Computed values

PBEsol run on TlAg3Se2 (C2/m) finished: directionally averaged hole effective mass (harmonic mean) = 0.201 m_0
PBEsol run on PtInGa (#216), (110) slab, film 10.9 angstroms in thickness finished: mean NN distance = 2.627 Å, separation of the film's two opposite outermost atomic planes = 9.092 Å, smallest interatomic separation = 2.544 Å
PBEsol run on Hf4CN (#65), (010) slab, film 7.5 angstroms in thickness finished: workfunction = 3.5 eV
LDA run on InLiO (#123) finished: cell volume per atom = 13 Å3/atom